We ran MACE-MPA-0 (machine-learned potential) on monoclinic In₂GaP₃ (space group Cm) and found that its formation energy is -0.28 eV/atom.
Experimentally, SrS (Fm-3m) has a smallest direct gap of 4.83 eV (NaCl type, single crystal, 2 K, direct gap at X point). When B1 strontium sulphide is calculated with GW (G₀W₀@LDA), the theoretical smallest direct gap is 4.655 eV.